DFT results

Within r2SCAN, chalcopyrite AgGaSe2 in I-42d (temperature: 300, doping: 20) is found to have a best-to-worst-axis S²σ ratio at 300 K, at the electron concentration that maximises the best-axis S²σ of 1.1, a complexity factor Nv*K* at a hole doping level of 10²⁰ cm⁻³ and T = 300 K of 1.7 and a ratio of the maximum p-type power factor along the best axis to the worst-axis power factor at the same carrier concentration and 300 K of 1.4.

Na4Sc3InSi8O24 in P2, no. 3 was studied in r2SCAN, where its magnetic moment equals 0.0 μB per atom.